Task: estimate the transition-state theory on optB88-vdW//r2SCAN+rVV10 result for the reaction [C6H5N]H* + HfCl4 → [C6H5N]HfCl3* + HCl at a full inhibitor layer of aniline (bound by aniline + NH2* → C6H6N* + NH3; 3.8 per nm²), less one molecule per cell, on aminated m-HfO2(001) with 3.8 bridging NH2/nm² and 3.8 bridging OH/nm² (1.06 nm² supercell, gas pressure 10 Pa) (remark: not checked against measurements; from a constrained structure, not a true saddle; the slab has a lower form; the true top may be higher; with estimated vibrations).
Answer: log10 of the net rate per site in s⁻¹, ignoring competing reactions (150 °C) -2.1, log10 of the net rate per site in s⁻¹, ignoring competing reactions (250 °C) 0.8 and log10 of the net rate per site in s⁻¹, ignoring competing reactions (350 °C) 2.6

Task: estimate the transition-state theory on r2SCAN+rVV10 result for the reaction CH3S* + H2 → MeSH + H* at a full inhibitor layer of methanethiol (bound by MeSH → CH3S* + ½ H2; 6.2 per nm²) on TiN (100), bare (1.78 nm² supercell, gas pressure 10 Pa) (remark: this method missed its lab check on layers' densities and losses; the loss may only thin the layer).
Answer: log10 of the net rate per site in s⁻¹, ignoring competing reactions (150 °C) -10.5, log10 of the net rate per site in s⁻¹, ignoring competing reactions (250 °C) -7.2, log10 of the net rate per site in s⁻¹, ignoring competing reactions (350 °C) -4.9 and log10 of the net rate per site in s⁻¹, ignoring competing reactions (450 °C) -3.5